r²SCAN on HSE06 geometries run on BN (F-43m), Cr on B's site, charge 0, spin 3/2, about C2v symmetry, nucleus: B with 4 N at 1.49 to 1.58 Å, 2.64 Å from the atom with the most spin, mean of 2 alike (remark: in a test radical the isotropic part was over 25% off the all-electron value) finished: ¹¹B Fermi contact term A_iso = 2.59 MHz, ¹¹B anisotropic hyperfine constant b (A∥ = a + 2b) = 1.20 MHz